Calculated properties

argon–indium neutral-atom pair in isolation, lowest-lying state found, measured from the free-atom dissociation limit | scalar-relativistic Hartree-Fock (remark: not checked against measurements) | interaction energy (1.2 Å apart): 69.35 eV | interaction energy (1.3 Å apart): 48.71 eV | interaction energy (1.4 Å apart): 34.24 eV | interaction energy (1.5 Å apart): 24.07 eV | interaction energy (1.6 Å apart): 16.96 eV | interaction energy (1.8 Å apart): 8.583 eV
iodine–platinum neutral-atom pair in isolation, lowest-lying state found, measured from the free-atom dissociation limit | scalar-relativistic LDA (remark: not checked against measurements; lacks spin-orbit coupling, which matters here) | interaction energy (1.2 Å apart): 132.7 eV | interaction energy (1.3 Å apart): 83.62 eV | interaction energy (1.4 Å apart): 51.81 eV | interaction energy (1.5 Å apart): 31.32 eV | interaction energy (1.6 Å apart): 18.03 eV | interaction energy (1.8 Å apart): 3.867 eV
manganese–palladium neutral-atom pair in isolation, lowest-lying state found, measured from the free-atom dissociation limit | scalar-relativistic MP2 (remark: not checked against measurements; far from CCSD(T), as second order isn't enough) | interaction energy (1.4 Å apart): 16.24 eV
lithium–silicon neutral-atom pair in isolation, lowest-lying state found, measured from the free-atom dissociation limit | scalar-relativistic CCSD(T) (remark: not checked against measurements) | interaction energy (0.25 Å apart): 697.1 eV | interaction energy (0.3 Å apart): 500.6 eV | interaction energy (0.35 Å apart): 371.5 eV | interaction energy (0.4 Å apart): 277.1 eV | interaction energy (0.45 Å apart): 207.5 eV | interaction energy (0.5 Å apart): 156.2 eV